Computed values

Formula & Space group & Case & Theory & Remark & Result \\
\hline
amorphous TiO2 with 4.1 OH per nm² & - & reaction Ru(tmm)(CO)3 → Ru(tmm)(CO)2* + CO (Ru(tmm)(CO)3 = tricarbonyl(trimethylenemethane)ruthenium) at a full inhibitor layer of butylphosphonic acid (bound by BuPO3H2 + OH* → PC4H10O3* + H2O; 3.4 per nm²), less one molecule per cell,, 1.46 nm² cell & rev-vdW-DF2//r2SCAN+rVV10 & not checked against measurements; one patch of a glass that a learned potential made; the reference layer relaxed to a lower form & reaction energy (from the separated reactants to the adsorbed products) 2.10 eV; reaction energy (from the separated reactants to the separated products) 2.22 eV \\
InGaZnO4 (IGZO) & P2/m & defect pair of an Al dopant on a Ga site and a Sn dopant on an In site, Ga and Zn ordered in rows, charge +1, on the In site with 6 O at 2.17 to 2.23 Å & r2SCAN meta-GGA & - & Bader charge of Ga (one atom 3.7 Å from the defect's centre) 1.93 e; Bader charge of In (mean over 2 atoms 3.8 Å from the defect's centre) 1.94 e; Bader charge of O (one atom 3.8 Å from the defect's centre) -1.30 e; Bader charge of Ga (one atom 4.1 Å from the defect's centre) 1.93 e; Bader charge of Zn (mean over 2 atoms 4.8 Å from the defect's centre) 1.33 e \\
180° ferroelectric domain wall parallel to (010) in the polar orthorhombic (Pca2_1) phase of HfO2 & - & with the tetragonal pattern reversed and the polar layers shifted by half a cell, at +2% biaxial strain across the polar axis & r2SCAN meta-GGA & not checked against measurements & wall energy 322.6 mJ/m²; barrier for the whole wall to move one step (with oxygen staying in its cation tetrahedron) 245.2 mJ/m²; change in polarization across the wall (with oxygen staying in its cation tetrahedron) 87.5 μC/cm² \\
Al impurity in a Σ3 [1-10](112) symmetric tilt boundary of FCC Ir & - & substituting for Ir, 1.38 solute atoms per nm² & PBEsol + SOC + Landauer transport & the same calculation in r2SCAN missed its lab check on pure metals' clean boundaries; may not be converged & specific resistance added to the clean boundary's 0.067 fΩ m²; specific resistance 0.669 fΩ m²; mean electron reflection probability 56.0 %; Landauer conductance per area 0.8370 ×10¹⁵ S/m² \\
TiI4 on unpassivated NiAl(110) & - & coverage 1.08 per nm², intact & r2SCAN+rVV10 & this method missed its lab check; at best metastable, as a reacted form is lower in r2SCAN+rVV10 & adsorption energy (negative if bound) -2.21 eV \\
Nb(110) bearing 0.8 terrace Cl per nm² & - & etch step *NbCl3 + *Cl → NbCl4(g) (the Nb is an adatom, and takes Cl from the terrace), 1.23 nm² cell & rev-vdW-DF2//r2SCAN+rVV10 & not checked against measurements & reaction energy (to the adsorbed products, before desorption) 0.34 eV; reaction energy (to the adsorbed product in its lowest form found) 0.16 eV \\
reaction step Ta(NH3)Br5(ad) → Ta(HBr)(NH2)Br4(ad) over ε-TaN(10-11) with nitrogen termination & - & - & harmonic transition-state theory on r2SCAN+rVV10//rev-vdW-DF2 & the same calculation in rev-vdW-DF2 missed its lab check on barriers; the path may rise further; only an estimate, as no saddle converged & log10 of the forward rate constant in s⁻¹ (200 °C) 5.0; log10 of the forward rate constant in s⁻¹ (300 °C) 6.4; log10 of the forward rate constant in s⁻¹ (400 °C) 7.4 \\
InN (indium(III) nitride) & P63mc & I1-type BSF on (0001), with 10×10²⁰ free holes per cm³ & r2SCAN meta-GGA & - & expansion normal to the fault 0.019 Å \\
polar o-phase (Pca21) ZrO2 (001) film with 6 layers of metal ions and vacuum on both sides & - & polar axis c, 1×2 cell, with 3 × (F⁻ added on the positive face and O replaced by F on the negative face) per 53 Å² cell & HSE06 on r2SCAN+rVV10 geometries & not checked against measurements; the k-mesh can miss a band edge & electron affinity (from the bulk band edge, polarization's positive face) 2.79 eV; electron affinity (from the bulk band edge, polarization's negative face) 3.06 eV \\
wurtzite Al0.67Sc0.33N with P on 4.17% of the anion sites & - & stress-free, one quasi-random Al32Sc16P2N46 cell & r2SCAN meta-GGA & the same calculation in r2SCAN+rVV10 missed its lab check & optical permittivity perpendicular to c 5.15; optical permittivity along c 5.52 \\
clean (111) surface of copper & - & reaction TaCl5 → TaCl4* + Cl* at a full inhibitor layer of butanethiol (bound by BuSH → C4H9S* + ½ H2; 6.1 per nm²), less one molecule per cell,, 1.48 nm² cell & optB88-vdW//r2SCAN+rVV10 & not checked against measurements & transition-state energy (relative to the separated reactants) 0.35 eV; activation barrier (from the adsorbed state) 1.25 eV; shift of the transition-state energy by the inhibitor (inhibited less uninhibited surface, each at its best site) 1.12 eV; reaction energy (from the separated reactants to the adsorbed products) 0.20 eV \\
dissociation of adsorbed MoO(NH3)Cl4 into adsorbed MoO(NH2)Cl4 and H on Mo/N-terminated β-Mo2N(001) & - & - & optB88-vdW//rev-vdW-DF2 & this method puts whole depositions too far uphill & reaction energy (each species adsorbed separately) 0.17 eV \\
wurtzite beryllia & - & Si dopant on an O site & r2SCAN with HSE06 band edges & not converged with the cell's size; an unsure finite-size correction; the host's gap may be too narrow & transition level above valence band (+6/+4) 1.92 eV; transition level below conduction band (+6/+4) 7.64 eV \\
H-covered Si0.75Ge0.25(001)-2×1, strained to the lattice of Si (−1.0%) & - & reaction SiH4(g) + H* → SiH3* + H2(g) (exchange with a surface group; the molecule's Si atom gives one of its own H atoms to the leaving group, and takes the surface's) at a surface Si atom, 2.36 nm² cell & r2SCAN+rVV10 & one random arrangement of the alloy & length of the new Si-Si bond in the product 2.33 Å; length of the new Si-H bond in the product 1.49 Å \\
gas-phase dissociative ionization e⁻ + RhMeF2 → RhF2⁺ + CH3 + 2 e⁻ & - & - & CCSD(T)//ωB97X-D3(BJ) & not checked against measurements & thermochemical threshold energy at 0 K 12.72 eV \\
SiMe3Cl adsorbed on bare β-Si3N4(0001) & - & coverage 0.67 per nm², reacted: split into SiC3H8 (on N and Si), H (on N) and Cl (on Si), 1 Si-Cl and 1 C-H bonds opened & RPBE-D3//r2SCAN+rVV10 & not checked against measurements; the surface is metastable, as it has a lower form; other products may be lower & reactive adsorption energy from the gas (negative if exothermic) -4.09 eV \\
Co & Fm-3m & N migration by the interstitial mechanism, ferromagnetic & r2SCAN + harmonic transition-state theory on rescaled RPBE geometries and vibrations & the same calculation in RPBE missed its lab check on diffusivities; this functional tends to overestimate metals' moments & log10 of the diffusivity in m²/s (100 °C) -27.5; log10 of the diffusivity in m²/s (400 °C) -18.0; log10 of the diffusivity in m²/s (800 °C) -13.6; activation energy of diffusion (Arrhenius slope at 400 °C) 1.57 eV; log10 of the diffusion prefactor D0 in m²/s (400 °C) -6.2 \\
LuRh3B2 & P6/mmm & - & r2SCAN + Boltzmann transport & this method missed its lab check; the mean free path is too short for Boltzmann transport to be reliable & electron mean free path at 295 K, as ρλ over the phonon-limited resistivity (along a) 3.57 nm; electron mean free path at 295 K, as ρλ over the phonon-limited resistivity (along c) 3.58 nm; current-weighted electron mean free path at 295 K (along a) 4.66 nm; current-weighted electron mean free path at 295 K (along c) 4.69 nm \\
H-terminated Si(110) (one H per top-layer Si atom) & - & reaction Si-H* + BCl3 → Si-BCl2* + HCl, 1.25 nm² cell & r2SCAN+rVV10 & - & length of the new B-Si bond in the product 2.03 Å \\
monoclinic (P21/c) ZrO2 with Si on 6.25% of the cation sites & - & clamped to the polar phase's (001) plane at -3% biaxial strain, in its own lowest orientation, one quasi-random Zr30Si2O64 cell & r2SCAN+rVV10 & not checked against measurements & mean static permittivity (at fixed strain) 18.9; static permittivity normal to the film (at fixed strain, with its long axis along the film's normal and its twofold axis in the film's plane) 16.0; mean optical permittivity 4.80; lowest principal static permittivity (at fixed strain) 15.6; middle principal static permittivity (at fixed strain) 19.9; highest principal static permittivity (at fixed strain) 21.1 \\
clean (110) surface of tungsten & - & dichlorobis(cyclopentadienyl)hafnium adsorbed on a full inhibitor layer of acetic acid (bound by AcOH → C2H3O2* + ½ H2; 7.4 per nm²), 1.48 nm² cell & r2SCAN+rVV10 & not checked against measurements & molecular adsorption energy (negative if bound) -0.55 eV \\
amorphous Ga-Zn oxide (Ga:Zn = 1:5) & - & O atom (neighbours Ga at 1.81 Å (which has 3 O), Zn at 2.00 Å (4 O), Zn at 2.01 Å (4 O), Zn at 2.16 Å (4 O); 2.85 Å from the defect) at an O vacancy (charge +1; the missing O was bonded to 2 Ga and 1 Zn; nearest metals Ga at 1.6 Å, Zn at 1.8 Å, Ga at 2.1 Å, Zn at 3.4 Å and Zn at 3.4 Å) & r2SCAN meta-GGA & a learned potential made the glass; this form is never the stable one in HSE06 & net s spin on the atom (in its PAW sphere) 0.003 electrons; net p spin on the atom (in its PAW sphere) 0.064 electrons \\
amorphous multicomponent oxide with In, Ga and Zn cations in a mole ratio of 3:1:2 & - & Ga atom (bonded to 4 O; 3.06 Å from the defect) at interstitial H (charge +1; as a hydroxyl; nearest metals Zn at 2.2 Å, Ga at 2.5 Å, Ga at 2.8 Å, Zn at 2.8 Å and In at 3.0 Å) & HSE06 on r2SCAN geometries & such values missed their lab check; a learned potential made the glass; the sign means little, as η is near 1 & quadrupole coupling C_Q of ⁷¹Ga -11.2 MHz \\
HCO/Mo(110) with 1.7 preadsorbed C6H5C2H5 per nm² & - & 1.75 nm² cell, PhEt: ethylbenzene & r2SCAN+rVV10//rev-vdW-DF2 & the same calculation in rev-vdW-DF2 missed its lab check on clean surfaces; the search may have missed a lower arrangement of the layer & formation energy (against CH4(g), H2O(g) and H2(g)) 0.21 eV \\
the first transition state in the aqueous cleavage of the Si-O bond of Si(OH)3-OAl(OH)2(H2O) (a cluster model of a silicate of Al) by HF2⁻ & - & 3 further explicit waters, etchant at 1 mol/L, associative path; at this point: Si-F forms and H transfer & ωB97M-V/SMD//B3LYP-D4 & - & Si-O Wiberg bond order (bond to the leaving group) 0.77; intrinsic atomic orbital charge on the central Si 1.91 e; intrinsic atomic orbital charge on the leaving O -1.07 e; Si-F Wiberg bond order (forming bond) 0.22 \\
reaction Ni(tmeda)Cl2* → Ni(tmeda)Cl* + Cl* on Ni-terminated δ-Ni2Si(100) (axes b < a < c) & - & tmeda: tetramethylethylenediamine & rev-vdW-DF2 & this method missed its lab check & activation barrier from the adsorbed reactant 0.33 eV; energy of the transition state relative to the gas-phase reactant -2.26 eV \\
free pair of neutral sodium and copper atoms & - & lowest electronic state found, the interaction energy over the bare nuclei's repulsion & scalar-relativistic r2SCAN & not checked against measurements & screening function (0.15 Å apart) 0.350; screening function (0.2 Å apart) 0.267; screening function (0.25 Å apart) 0.212; screening function (0.3 Å apart) 0.168; screening function (0.35 Å apart) 0.132; screening function (0.4 Å apart) 0.104 \\
TiBr4 adsorbed on bare Rh(111) & - & coverage 1.01 per nm², intact & r2SCAN+rVV10 & partly dissociated, with a bond stretched by over 18% & net Bader charge on the adsorbate -0.21 e; work function change on adsorption -0.48 eV \\
gaseous GaEtCl2 & - & name: dichloro(ethyl)gallium & ωB97M-V//ωB97X-D3(BJ) & - & Ga 4p share of the extra electron's orbital in the relaxed anion 35 %; Ga 4s share of the extra electron's orbital in the relaxed anion 26 %; Cl 3p share of the extra electron's orbital in the relaxed anion 16 %; C 2p share of the extra electron's orbital in the relaxed anion 11 %; share of the extra electron's orbital in the relaxed anion that lies outside the free atoms' occupied shells 8 %; root-mean-square radius of the extra electron's orbital in the relaxed anion 2.1 Å \\
4H-SiC & P63mc & interstitial Ir, net spin 1 μB at charge +2 and 0 μB at charge +1, in a metastable form at charge +2 & HISS & one charge is never the lowest (negative U) & mass-weighted displacement ΔQ between the charge states (+2/+1) 1.70 amu^½ Å; largest displacement of an atom between the charge states (+2/+1) 0.10 Å \\
gas-phase dissociative ionization e⁻ + Ru(acac)2 → Ru(acac) + acac⁺ (rearranged) + 2 e⁻ & - & acac: acetylacetonato & PBE0-D3(BJ)//ωB97X-D3(BJ) & not checked against measurements; a ground state's spin is unsure & thermochemical threshold energy at 0 K 12.90 eV \\
hydrogen interstitial near the heterointerface of an amorphous Al2O3 film on amorphous InGa3Zn2O8 & - & 1.5 Å into the amorphous InGa3Zn2O8 from interface 2, bonded to 1 O at charge +1, bonded to 1 Al + 1 Zn at charge -1 & TASK & one site in one model; one charge is only metastable; the glass itself may hold the carrier; the same calculation in HSE06 missed its lab check & transition level above valence band of amorphous InGa3Zn2O8 (+1/-1) 2.82 eV \\